Calculated properties

Crystal, System, Theory, Remark, Result
gas-phase dissociation Ru(allyl)2(cod)⁺ → Ru(allyl)2⁺ + cod, "cod: 1,5-cyclooctadiene", ωB97M-V//ωB97X-D3(BJ), not checked against measurements, D(0 K) 2.00 eV
amorphous indium gallium zinc oxide with an atomic ratio of In:Ga:Zn = 2:1:2, "In atom (with a share of the trapped electrons; neighbours O at 2.08, 2.35, 2.35 and 2.48 Å; nearest metal In at 2.87 Å; 2.06 Å from the defect) at an O vacancy holding one H (charge -1; as H on metal; the missing O was bonded to 3 In; nearest metals In at 2.1 Å, In at 2.1 Å, In at 2.2 Å, Ga at 3.3 Å and In at 3.3 Å)", r²SCAN, "not checked against measurements; a learned potential made the glass; metals trap two of the electrons, and in HSE06 such forms are almost never as stable as charge +1; without the cell's charged background, about 0.2 eV higher per unit of positive charge; with the core hole its sign may differ", initial-state contribution to the In 1s binding energy shift from the average over In atoms in the defect-free film 0.49 eV; defect-induced initial-state shift in the In 1s binding energy of the same atom 0.24 eV
the reaction RuCp(CO)* → Ru(Cp)* + CO* on Ru(10-11), -, RPBE//rev-vdW-DF2, this method puts whole depositions too far uphill, reaction energy at infinite separation of the adsorbed species -0.16 eV
clean C54-TiSi2(001), "O atom (bonded to H and O) of intact adsorbed H2O2, coverage 0.64 per nm²", RPBE ΔSCF on r2SCAN+rVV10 geometries, "its lab check passed, but had no case like this; the thin slab distorts; the surface is metastable, as it has a lower form; at best metastable, as a reacted form is lower", "O 1s binding energy (referenced to the Fermi level, calibrated to one measured line) 531.32 eV"
gas-phase dissociative electron attachment e⁻ + MoMe(CO)2 → MoMe(CO)⁻ + CO, -, r2SCAN-D4//ωB97X-D3(BJ), not checked against measurements; a ground state's spin is unsure, thermodynamic threshold energy at 0 K 1.09 eV
one Pd adatom on freestanding monolayer h-BN with a ring vacancy of six atoms whose 6 edge atoms each bear one H, -, rev-vdW-DF2 on r2SCAN+rVV10 geometries, not checked against measurements; leaving the opening costs more, activation energy for penetration of the sheet from the site where it lands 0.02 eV
cation-codoped polar orthorhombic ZrO2 containing Ba (6.25% of cation sites) and W (6.25% of cation sites), "stress-free, one quasi-random Zr28Ba2W2O64 cell", r2SCAN+rVV10, -, mass density 6.241 g/cc; effective frequency of the polar lattice vibrations 237 cm^-1
OH-terminated amorphous SiO2 (4.1 OH nm⁻²), "band of the Si-O stretch of OH bonded to Si (mixed with the motion of the slab's own bonds; one mode per cell) at the reacting site before the step O-H* + SiMe3(OEt) → O-SiMe3* + EtOH, 1.5 nm² cell", GGA-PBEsol, "one small patch, and a learned potential made the glass", mean bond length ⟨r⟩ of the stretching bonds 1.646 angstrom
Si–H bond cleavage by H2O in the Si(GeH3)F2–H cluster model of SiGe in aqueous solution, "3 further explicit waters, in pure water, associative path", LC-ωPBE-D3(BJ)/SMD//B3LYP-D4, this method missed its lab check; the change with temperature is unreliable, log10 of the Eyring rate constant per bond (s⁻¹) in pure water at 80 °C 1.7; log10 of the Eyring rate constant per bond (s⁻¹) in pure water at 160 °C 2.3
Si(100) (2×1) reconstructed surface with every dimer atom capped by one H, "reaction butanal → C4H8O(H)* (in which the surface's Si-H bond parts, with what it took from the surface in brackets), 1.18 nm² cell", r2SCAN+rVV10, not checked against measurements, adsorbed-product state energy with respect to the isolated reactants (with annealing of the surface) -1.91 eV
BF* → B* + F* on W(110), -, optB88-vdW//rev-vdW-DF2, not checked against measurements, reaction energy at infinite separation of the adsorbed species 0.42 eV
"EtOH adsorbed on TiN(111), with a full layer of NH in the places of the next N", "coverage 1.08 per nm², intact", r2SCAN+rVV10, an idealized termination, "Q_Bader(adsorbate), net -0.03 e; adsorbate-induced work function change 0.36 eV"
Sr-Sn co-doped wurtzite AlN with 4.17% Sr and 4.17% Sn on the cation sites, "stress-free, one quasi-random Al44Sr2Sn2N48 cell", r2SCAN+rVV10, -, effective CN of N 3.8; average bond distance of N to its bonded neighbors 1.903 angstrom
"AlN(10-10), with one OH on each top Al and one H on each top N, after adsorbing 8.6 HCl per nm²", "removal of one surface atom as NH3(g), 0.93 nm² cell", HSE06//r2SCAN+rVV10, "not checked against measurements; a rebuilt layer, which a real surface needn't reach; an upper bound; the starting surface has a lower form", "energy required for removal at the least strongly held site found, any ligands being taken from the surface 1.58 eV"
gas-phase dissociation Ta(NEt)F3⁺ → Ta(NEt)F2 + F⁺, -, ωB97M-V//ωB97X-D3(BJ), not checked against measurements, D(0 K) 14.64 eV
CH2C(CH2)N adsorbed on Ni-terminated δ-Ni2Si(100) (axes b < a < c), -, RPBE//rev-vdW-DF2, the same calculation in rev-vdW-DF2 missed its lab check, "ΔE_f (vs. CH4(g), NH3(g), H2(g)) 4.52 eV"